ordered CdS<sub>0.5</sub>Se<sub>0.5</sub> (space group P3m1) by PET-OMAD-S (machine-learned potential) => formation energy -0.59 eV/atom
InGaAl4As6 (space group #21), (001)-plane biaxial strain: -1.2% by HSE06@PBE => calculated smallest direct gap 1.964 eV
Al5PAs2Sb2 (space group R3m) by DFT (r2SCAN) => electron effective mass 0.36 m_e
ordered In<sub>0.5</sub>Ga<sub>0.25</sub>Al<sub>0.25</sub>Sb (space group P-4m2) by DFT (r2SCAN) => lowest optical phonon at the zone centre (negative if imaginary) 40.00 cm⁻¹
ordered Mg<sub>0.5</sub>Zn<sub>0.5</sub>O (space group P3m1) by DFT (PBEsol) => energy relative to the R3m structure -15.16 meV/atom
h-MgO (space group P63/mmc), started as P63/mmc by DFT (LDA) => lowest optical phonon at the zone centre (negative if imaginary) 297.1 cm⁻¹, mean electronic relative permittivity 2.945, long-wavelength refractive index (mean over directions) 1.716, birefringence (extraordinary less ordinary index) 0.000 [experimental value: MgO (Fm-3m): refractive index = 1.736 (visible spectrum); MgO (NaCl type, Fm-3m): electronic permittivity = 3]
L10 AuCu (space group P4/mmm), (001) in-plane biaxial strain of +2%, no out-of-plane cell relaxation by DFT (PBE) (remark: doubtful: the k-mesh, or the interpolation on it, may be too coarse) => longest distance from Cu to its first shell of neighbours 2.958 Å
GeCSi<sub>6</sub> (space group R3), biaxially strained by -1% in the (0001) plane by DFT (PBEsol) => density of states within about 0.2 eV of the Fermi level 0.140 states/eV per atom
Li<sub>2</sub>CoCl<sub>4</sub> (space group Cmmm), biaxially strained by -1.5% in the (001) plane by DFT (PBE) (remark: doubtful) => electron effective mass 7.94 m_e
Au<sub>2</sub>ZnSnTe<sub>4</sub> (space group I-42m), sheared by +2.25% between the [110] and [001] axes by DFT (r2SCAN) (remark: doubtful: it includes the strain energy of another functional's geometry) => energy relative to the unstrained cell 1.200 meV/atom
Cr3Si-type V<sub>3</sub>Ni by DFT (PBEsol) => density 7.168 g/cm³, mean distance to the nearest neighbour 2.373 Å, lattice constant a 4.610 Å, mean distance from the Ni site to its 12 nearest neighbours 2.577 Å [experimental value: a = 4.712 Å (Cr3Si type (A15))]
Sc<sub>2</sub>Ga<sub>3</sub>AlN<sub>6</sub> (space group P2/m) by SevenNet-l3i5 (machine-learned potential) => bulk modulus 216 GPa